Calculated properties

crystal  symmetry  case  functional  theoretical E_g of the input bands [eV]
ZnCN₂  I4̄m2, No. 119  temperature: 300, carriers: electrons, doping: 19  r2SCAN's bands with HSE06's correction to the gap (without spin-orbit coupling)  4.27